{"compound": "Ta2AsTe2", "space_group": "R-3m", "method": "PBEsol", "formation energy [eV/atom]": -0.29}
{"compound": "RbOCN", "space_group": "Pbcm", "method": "r2SCAN+rVV10", "volume [Å³/atom]": 17.6}
{"compound": "(10-10)-oriented FeCuGa surface", "space_group": "P63/mmc", "method": "r2SCAN", "surface energy [J/m2]": 1.78}
{"compound": "Rh2SiSe5", "space_group": "P2/m", "method": "r2SCAN+rVV10", "formation energy [eV/atom]": -0.57}
{"compound": "Sc3TiMnP5", "space_group": "P-3m1", "method": "r2SCAN+rVV10", "density [g/cm³]": 3.77, "cohesive energy [eV/atom]": 5.24, "states at Fermi level [per eV per atom]": 0.256}
{"compound": "FeCoGe2", "space_group": "Pm-3m", "method": "r2SCAN", "largest atomic moment [μB]": 1.87, "magnetisation [T]": 0.29, "size of the spin polarisation at Fermi level [%]": 21, "lead of parallel spins over the best other order [meV per magnetic atom]": -64}
{"compound": "Co3MnO4", "space_group": "Pmn21", "method": "r2SCAN+U", "density [g/cm³]": 5.01, "energy above competing phases [meV/atom]": 8}
{"compound": "Al2O(P2O7)", "space_group": "Imm2", "method": "r2SCAN", "magnetic moment [μB/atom]": 0.00}
{"compound": "(10-12)-oriented MnO surface", "space_group": "P63/mmc", "method": "r2SCAN+U", "surface energy [J/m2]": 1.16}
{"compound": "BaMg2P2", "space_group": "I4/mmm", "system": "compare: structure", "method": "PBEsol against the same structure", "energy in PBEsol above the lower structure in its try's report [meV per atom]": 31}
{"compound": "TiAu6", "space_group": "I4/mmm", "method": "r2SCAN", "largest atomic moment [μB]": 1.47, "magnetisation [T]": 0.00, "size of the spin polarisation at Fermi level [%]": 0.00, "lead of parallel spins over the best other order [meV per magnetic atom]": -74}
{"compound": "MnZr2Se4", "space_group": "C2/m", "method": "PBEsol+DMFT at 600 K with a fixed double counting", "magnetic ions' share of the states at the poorer edge of the gap by DMFT, taken as 0 if there is no gap or a wide band sets it [%]": 0.00, "mean lasting moment of the Mn atoms by DMFT [μB]": 4.00}